Calculated properties

GFN1-xTB (tight binding) run on WSe3 (P4/mbm), +0.75% biaxial strain in the (001) plane (remark: doubtful: it relaxed to a cell whose proportions differ from the given one's by over 8%) finished: strain energy per atom = 0.177 meV per atom, half-trace of the in-plane stress tensor (compression negative) = 0.119 GPa
GGA-PBEsol run on beta-disodium disulfide, +2% isotropic strain within the (0001) plane finished: strain energy per atom = 3.837 meV per atom, half-trace of the in-plane stress tensor (compression negative) = 1.371 GPa
MACE-MPA-0+D3(BJ) (machine-learned potential) run on PbTi2SnO6 (P4/mmm, tetragonal) finished: lowest zone-center optical phonon frequency (negative if imaginary) = -177.3 cm^-1
LAK run on Ca2AgSn (Amm2, orthorhombic), +2.4% isotropic strain within the (100) plane (remark: doubtful: the k-mesh, or the interpolation on it, may be too coarse) finished: DOS within ~0.2 eV of EF = 0.475 states/eV per atom, average Fermi velocity = 4.766 10⁵ m/s